Calculated properties

Hf_Ti at the 180° (100) domain wall in tetragonal PbTiO3, with a and b clamped to SrTiO3, charge 0, defect at (0.5, 0.5, 0.5) of the non-polar parent's cell, one defect per 65 Å² of wall | r2SCAN+rVV10 | shortest bond of Hf (at its best place at the wall) 2.02 Å | Bader charge of Hf (at its best place at the wall) 2.68 e | shortest bond of Hf (in its preferred domain) 1.96 Å | Bader charge of Hf (in its preferred domain) 2.66 e